* CuZnW2O8 (P1): r²SCAN maximum phonon gap 10 cm^-1